Calculated properties

rev-vdW-DF2 gives a 5-atom Au cluster on Si(111), with one CH3 on each top Si atom (unreacted with the surface) (remark: the same calculation in r2SCAN+rVV10 missed its lab check; a larger cell may hold a lower, longer shape) an energy of the heaped or upright form less the flat-lying form of 0.19 eV. r²SCAN+rVV10 predicts that the Ag_n cluster (n = 4) adsorbed on a 1T-phase HfS2 monolayer (not reacted with the substrate) (remark: this method missed its lab check) has an energy of the heaped or upright form less the flat-lying form of -0.54 eV.